Simulation summary

Calculations on Tc(HF2)F4 in P-1 with r²SCAN+rVV10 yield a quadrupole coupling size (H) of 0.068 MHz and a highest NQR line (H) of 0.055 MHz.
Calculations on rhombohedral Cs3Pu3SbS8 in R-3m, No. 166 with r²SCAN+rVV10 yield a quadrupole coupling size (Sb) of 45.0 MHz and a highest NQR line (Sb) of 13.5 MHz.
With r2SCAN, we obtain for monoclinic MnTa2Te4 in C2/m, No. 12 a quadrupole coupling size (Ta) of 521 MHz and a highest NQR line (Ta) of 110 MHz.
Calculations on orthorhombic La2CuAlSe5 in Cmc21, No. 36 with r2SCAN yield a quadrupole coupling size (Al) of 1.13 MHz and a highest NQR line (Al) of 0.335 MHz.
With r2SCAN, we obtain for columbite-type MgV2O6 a quadrupole coupling size (V) of 5.67 MHz and a highest NQR line (V) of 1.19 MHz.
With r2SCAN, we obtain for hexagonal La2O2Te in P63/mmc, No. 194 a quadrupole coupling size (O) of 1.01 MHz, a highest NQR line (O) of 0.304 MHz, a field gradient Vzz (Te) of 11.5 ×10²¹ V/m² and a field gradient's asymmetry (Te) of 0.00.
Calculations on Sc4Pd2CuAg in R-3m with r2SCAN yield a quadrupole coupling size (Cu) of 3.52 MHz, a highest NQR line (Cu) of 1.76 MHz, a field gradient Vzz (Ag) of -1.41 ×10²¹ V/m² and a field gradient's asymmetry (Ag) of 0.00.
With r2SCAN, we obtain for rhombohedral CaPdCuGa in R3m, No. 160 a quadrupole coupling size (Pd) of 162 MHz, a highest NQR line (Pd) of 48.7 MHz, a field gradient Vzz (Cu) of 6.62 ×10²¹ V/m², a field gradient's asymmetry (Cu) of 0.00, a quadrupole coupling size (Cu) of 35.2 MHz and a highest NQR line (Cu) of 17.6 MHz.